{"formula": "AgPS3", "sg": "C2/m", "case": "(110) facet, 5.7 Å thick layer", "xc": "PBE", "mean distance to the nearest neighbour [Å]": 2.119, "distance between the film's outermost nuclei [Å]": 3.428, "shortest distance between two atoms [Å]": 1.992}
{"formula": "PtAgCu2", "sg": "Pmm2", "case": "(110) facet, 6.6 Å thick layer", "xc": "r2SCAN", "mean distance to the nearest neighbour [Å]": 2.589, "distance between the film's outermost nuclei [Å]": 4.754, "shortest distance between two atoms [Å]": 2.558}
{"formula": "wurtzite GaSb", "case": "(11-20) facet, 10.8 Å thick layer", "xc": "PBEsol", "mean distance to the nearest neighbour [Å]": 2.626, "distance between the film's outermost nuclei [Å]": 9.057, "shortest distance between two atoms [Å]": 2.602}
{"formula": "TiCrBr2Cl4", "case": "nanosheet", "xc": "PBEsol", "mean distance to the nearest neighbour [Å]": 2.392, "height between the outermost atoms [Å]": 3.021, "lattice constant a [Å]": 6.230, "lattice constant b [Å]": 10.71, "mean distance from Cl to its 2 nearest neighbours [Å]": 2.368, "mean distance from Br to its 2 nearest neighbours [Å]": 2.517}
{"formula": "W2S3Se", "sg": "Cm", "case": "nanosheet, 2 layers thick", "xc": "PBE+D3(BJ)", "mean distance to the nearest neighbour [Å]": 2.428, "height between the outermost atoms [Å]": 9.503, "mean spacing of the layers [Å]": 6.192}
{"formula": "Ta2O5", "sg": "Cmmm", "case": "(110) surface, 11.1 Å film", "xc": "PBEsol", "mean distance to the nearest neighbour [Å]": 1.895, "distance between the film's outermost nuclei [Å]": 9.509}
{"formula": "MgGeO3", "sg": "C2/m", "case": "(001) facet, 17.2 Å thick layer", "xc": "PBE", "mean distance to the nearest neighbour [Å]": 1.813, "distance between the film's outermost nuclei [Å]": 16.09, "shortest distance between two atoms [Å]": 1.717}
{"formula": "GaAl4P5", "sg": "I-4", "case": "(100) facet, 13.1 Å thick layer", "xc": "PBE", "mean distance to the nearest neighbour [Å]": 2.340, "distance between the film's outermost nuclei [Å]": 12.21, "shortest distance between two atoms [Å]": 2.299}
{"formula": "MgPb", "sg": "Pmma", "case": "(100) facet, 16.0 Å thick layer", "xc": "PBEsol", "remark": "doubtful: the cells may differ in a second way, such as a distortion that only some of them made, so their differences needn't come from the stated change", "mean distance to the nearest neighbour [Å]": 3.188, "distance between the film's outermost nuclei [Å]": 13.32, "shortest distance between two atoms [Å]": 3.186}
{"formula": "Al3Co", "sg": "Pm-3m", "case": "(111) facet, 4.3 Å thick layer", "xc": "LDA", "mean distance to the nearest neighbour [Å]": 2.536, "distance between the film's outermost nuclei [Å]": 2.316, "shortest distance between two atoms [Å]": 2.536}
{"formula": "Ba2BiSb2", "sg": "Immm", "case": "(001) facet, 10.0 Å thick layer", "xc": "PBEsol", "mean distance to the nearest neighbour [Å]": 3.294, "distance between the film's outermost nuclei [Å]": 8.706, "shortest distance between two atoms [Å]": 3.148}
{"formula": "Si3C", "case": "(11-20) film, about 8 Å thick, with Sn for the outermost Si", "xc": "PBEsol", "mean distance to the nearest neighbour [Å]": 2.019, "height between the outermost atoms [Å]": 8.701, "distance from a replaced site to the nearest atom of the rest of the film [Å]": 2.655}
{"formula": "Sb4S3Se3", "case": "nanosheet", "xc": "rVV10", "mean distance to the nearest neighbour [Å]": 2.628, "height between the outermost atoms [Å]": 10.99, "lattice constant a [Å]": 3.986, "lattice constant b [Å]": 11.38, "mean distance from Sb to its 3 nearest neighbours [Å]": 2.686}
{"formula": "InBP2", "sg": "R3m", "case": "(11-20) facet, 7.3 Å thick layer", "xc": "r2SCAN", "mean distance to the nearest neighbour [Å]": 2.087, "distance between the film's outermost nuclei [Å]": 6.544, "shortest distance between two atoms [Å]": 1.920}
{"formula": "CrNbS2Se2", "sg": "P2/m", "case": "nanosheet, 2 layers thick", "xc": "rev-vdW-DF2", "mean distance to the nearest neighbour [Å]": 2.429, "height between the outermost atoms [Å]": 9.330, "mean spacing of the layers [Å]": 5.981}
{"formula": "ScCoTe", "sg": "F-43m", "case": "(110) facet, 6.3 Å thick layer", "xc": "PBEsol", "mean distance to the nearest neighbour [Å]": 2.489, "distance between the film's outermost nuclei [Å]": 4.455, "shortest distance between two atoms [Å]": 2.386}